Crystal & Space group & System & Method & Remark & Result \\
\hline
In$_{2}$Ni$_{2}$Ca(100) & I4/mmm & d$_{slab}$ = 8.6 Å & v2-sregTM & - & work function 4.00 eV \\
L12 Pd$_{3}$Fe & - & point defect Y$_{\mathrm{Pd}}$, 1/24 substitution & MACE-MPA-0 (machine-learned potential) & - & substitutional energy -0.94 eV \\
Cr23C6 & Fm-3m & Mo substituting for Cr (3-fold site), 1 in 23 & hybrid DFT (HSE06) & - & substitutional energy -0.25 eV \\
TaVO$_{4}$ & P2/c & - & r²SCAN+D3(BJ)-ATM & - & computed largest eigenvalue gap in the neighborhood of the Fermi level 1.817 eV; computed HOMO-LUMO gap 0.356 eV \\
Al$_{5}$BN$_{3}$As$_{3}$ & P3m1 & neutral point defect V$_{\mathrm{Al}}$ (site 5 of 5), 48-atom supercell, referenced to the pure elements & hybrid DFT (HSE06) & doubtful: it includes the strain energy of another functional's geometry & formation energy E$_{f}$ 0.21 eV \\
InPd$_{14}$Mg & P4/mmm & neutral point defect In$_{\mathrm{Pd}}$ (site 4 of 5), simulation box of 32 atoms & DFT-PBEsol & - & density of states within about 0.4 eV of the Fermi energy 1.098 states/eV per atom \\
SbAs5S3Se6 & Cm & - & rev-vdW-DF2 & - & ΔH$_{f}$ -0.19 eV/atom \\
PtIrBaO$_{6}$ & P312 & neutral point defect V$_{\mathrm{O}}$, simulation box of 27 atoms & BLYP & doubtful: the moment doesn't fit the electron count, so bands are partly filled on this k-mesh & net spin magnetisation per cell 6.723 Bohr magnetons; largest atomic spin magnetic moment 1.173 Bohr magnetons \\
Hf$_{6}$CN$_{2}$(11$\bar{2}$0) & P$\bar{3}$1m & d$_{slab}$ = 11.1 Å & HISS & - & work function 3.30 eV \\
Cd3Hg2Te5 & Cm & neutral Te-on-Hg antisite (site 2 of 2), 30-atom cell & SOGGA & - & computed largest eigenvalue gap in the neighborhood of the Fermi level 0.298 eV; computed HOMO-LUMO gap 0.298 eV \\
W$_{2}$Ca$_{2}$N$_{5}$ & C2/m & - & r²SCAN+SOC & doubtful: it includes the strain energy of another functional's geometry & ΔH$_{f}$ -0.92 eV/atom \\
CrBa$_{5}$N$_{5}$ & C2/m & point defect Cs$_{\mathrm{Ba}}$ (site 2 of 4), 1/20 substitution & hybrid DFT (HSE06) & - & computed largest eigenvalue gap in the neighborhood of the Fermi level 0.209 eV; computed HOMO-LUMO gap 0.105 eV; net spin magnetisation per cell 1 Bohr magnetons; largest atomic spin magnetic moment 0.012 Bohr magnetons \\
Cu$_{2}$GeSeTe$_{2}$ & Cmc2$_{1}$ & neutral point defect V$_{\mathrm{Se}}$, 36-atom supercell, referenced to the pure elements & PET-MAD-S 1.6 (machine-learned potential) & - & formation energy E$_{f}$ 1.62 eV \\
RhIr$_{6}$Mo & P$\bar{6}$m2 & neutral point defect V$_{\mathrm{Ir}}$ (site 1 of 2), simulation box of 24 atoms & DFT (r2SCAN) & - & average nearest-neighbor outward relaxation at the defect site -0.032 Å; maximum host-atom displacement 0.081 Å \\
Y$_{2}$CsF$_{7}$ & Cmmm & neutral point defect V$_{\mathrm{F}}$ (site 2 of 3), 40-atom supercell, referenced to the pure elements & N12 & doubtful: it includes the strain energy of another functional's geometry & formation energy E$_{f}$ 7.17 eV \\
La$_{4}$SbSeS$_{2}$ & Pmmm & - & DFT-PBEsol & - & density of states within about 0.4 eV of the Fermi energy 0.531 states/eV per atom; mixing enthalpy with respect to Pmmm La$_{4}$SbSe$_{3}$ and Pmmm La$_{4}$SbS$_{3}$ 22.00 meV per atom \\
La$_{2}$SrBaF$_{10}$ & I4/mmm & - & EV93 & doubtful & hole conductivity effective mass (directional harmonic mean) 3.496 m₀ \\
Zr$_{2}$HfS$_{3}$Te$_{3}$ & P1 & ultrathin sheet, 1-layer slab & HSE06+D3(BJ) & - & computed band gap E$_{g}$ 0.35 eV \\
CaSb & P63/mmc & (10-10) surface, 4.1 Å film & DFT (r2SCAN) & - & average distance from each atom to its closest neighbor 3.062 Å; vertical distance between the film's topmost and bottommost nuclei 1.944 Å; closest atom–atom distance 3.062 Å \\
HfTiMnRh & - & (110) film, about 9 Å thick, with Cu for the outermost Mn & HISS & - & density of states within about 0.2 eV of the Fermi energy 0.473 states/eV per atom \\
SnGeSi$_{6}$ & Pmm2 & neutral point defect V$_{\mathrm{Ge}}$, simulation box of 32 atoms & DFT (LDA) & - & computed HOMO-LUMO gap 0.000 eV \\
Bi$_{2}$Rb & Fd$\bar{3}$m & point defect Pb$_{\mathrm{Bi}}$, 1/16 substitution & DFT-PBEsol & doubtful: the k-mesh, or the interpolation on it, may be too coarse & density of states within about 0.4 eV of the Fermi energy 0.308 states/eV per atom \\
Ni$_{2}$Co$_{3}$Fe(100) & C2/m & d$_{slab}$ = 10.4 Å & DFT (r2SCAN) & doubtful: it includes the strain energy of another functional's geometry & surface energy per unit area 2.51 J/m² \\
Ni$_{2}$PdCo$_{2}$ & R3m & - & SevenNet-l3i5 (machine-learned potential) & - & G$_{H}$ 77.74 GPa; Hill Young's modulus E$_{H}$ 205.4 GPa; stiffness matrix element C11 327.1 GPa; stiffness matrix element C12 143.5 GPa; stiffness matrix element C13 114.2 GPa; stiffness matrix element C33 324.3 GPa \\